DFT results

reaction MoCl5(gas) + 5/2 HCHO(gas) ⟶ Mo(solid) + 5/2 CO(gas) + 5 HCl(gas)
functional: ωB97M(2) with measured sublimation enthalpies
remark: the same calculation in ωB97M-V missed its lab check
ΔH(298 K) of reaction: -0.66 eV